Calculated properties

Compound	System	Theory	Remark	Total spin moment in charge state 0 [μB]
C dangling bond (backed by three C, a C on a Si site of the top layer) with added SH near the interface of SiO2 on the polar faces of 4H-SiC (model 4)	interface 1 (SiO₂ on the silicon face, (0001), of 4H-SiC), 1.1 Å into the 4H-SiC	hybrid DFT (HSE06)	one site in one model; its depth differs with its charge	0.00